InCu2Sb in No. 123 | DFT-LDA (remark: without LO-TO splitting) | highest optical phonon frequency at Γ 193 1/cm
Al8N2P4SbAs in No. 38, -2.25% uniaxial deformation along [001] | PET-OMat-S (machine-learned potential) | atomic volume 18.7 Å³ per atom
FeIr2Zn in No. 123 | DFT-LDA (remark: not the ground state) | magnetic moment per atom 0.36 μB per atom
Ti2SiMoC4 in P3m1, -1% biaxial strain in the (0001) plane | DFT-LDA | calculated band-gap energy 0.00 eV
CoPtTi2Si4 in No. 6 | vdW-DF-cx | calculated band-gap energy 0.00 eV
C14H20AuF12N2O2 in P2/c | SevenNet-l3i5+D3(BJ) (machine-learned potential) | isotropic shear modulus μ (Hill approximation) 4.55 GPa | E_VRH 11.26 GPa | ν_VRH 0.237
Sb4SSe5 in C2/m, -2.4% biaxial strain in the (001) plane | HSE06 hybrid DFT | calculated band-gap energy 0.00 eV
Co3Ni in No. 166, -3% (0001) biaxial strain | MACE-MPA-0 (machine-learned potential) | E(ε) − E(0) 31.29 meV atom⁻¹ | half-trace of the in-plane stress tensor (compression negative) -16.66 GPa
ordered Sr0.5Ca0.5RuO3 in No. 123 | SevenNet-0 (machine-learned potential) (remark: without LO-TO splitting) | highest optical phonon frequency at Γ 637 1/cm
POF in No. 4 | MS-B86bl (remark: doubtful) | electron band mass 1.51 m_e
Ba3Fe2O5 in No. 71 | CHGNet 0.3.0 (machine-learned potential) | atomic volume 17.6 Å³ per atom
W2MoGe6 in No. 21 | PET-OMAD-S (machine-learned potential) | isotropic shear modulus μ (Hill approximation) 109.1 GPa | E_VRH 272.8 GPa | ν_VRH 0.250 | vL (polycrystal) 5.414 km s⁻¹ | aggregate shear-wave velocity VS 3.124 km s⁻¹ | Debye temperature (elastic) 420.1 K
Ir2In5 in C2/c | r2SCAN meta-GGA | compression modulus 104 GPa
MnFeO2F2 in No. 26 | PBE+U | maximum site-projected spin moment 4.290 μB
Cu2TiN2 in No. 164 | DFT-LDA | formation energy from the elements -0.67 eV per atom
RbAu2PSe4 in No. 23 | MVS | orientationally averaged effective hole mass (harmonic average) 0.648 m_e
O (oxygen) in No. 63 | r2SCAN+D3(BJ) | median photon energy hν for optical transitions 2.387 eV
Ge2S3H2 in No. 148, -0.75% (0001) biaxial strain | rev-vdW-DF2 (remark: doubtful: two programs disagree under rev-vdW-DF2) | orientationally averaged effective hole mass (harmonic average) 6.748 m_e
ordered Cd0.375Hg0.625O in No. 1 | PET-OMat-S+D3(BJ) (machine-learned potential) | atomic volume 15.1 Å³ per atom
Sr2AuP in No. 160, in the unit cell of Ba2AuP | WC (remark: doubtful) | orientationally averaged effective hole mass (harmonic average) 1.635 m_e
In7Te10 in No. 155, -0.75% (0001) biaxial strain | DFT (PBEsol) | calculated band-gap energy 0.82 eV
In2Ga2BAs5 in No. 160 | MS0 | calculated band-gap energy 0.00 eV
Co5Ni7 in No. 12 | DFT (PBEsol) | atomic volume 10.4 Å³ per atom
Mg2Pt9Ru in P4/mmm | HSE06 hybrid DFT | atomic volume 14.9 Å³ per atom